V<sub>2</sub>WSi<sub>2</sub> (space group P4/mbm, tetragonal)
functional: PBEsol
lowest q = 0 optical phonon frequency ν<sub>opt</sub> (minus sign if imaginary): 97.06 1/cm
phonon-limited basal-plane resistivity at 300 K: 50.37 μΩ cm
phonon resistivity ρ<sub>ph</sub> parallel to c at T = 300 K: 87.47 μΩ cm
electron-phonon coupling parameter: 0.712
electron mean free path at 300 K: 2.142 nm

CaSnWO<sub>6</sub> (space group P312, trigonal)
functional: HSE06
lowest q = 0 optical phonon frequency ν<sub>opt</sub> (minus sign if imaginary): 69.27 1/cm

PbTaO3 (space group Pm-3m)
functional: LDA
lowest q = 0 optical phonon frequency ν<sub>opt</sub> (minus sign if imaginary): 54.50 1/cm

Pb<sub>4</sub>PtS<sub>4</sub>Se (space group R-3m, rhombohedral)
functional: r2SCAN
lowest q = 0 optical phonon frequency ν<sub>opt</sub> (minus sign if imaginary): 23.28 1/cm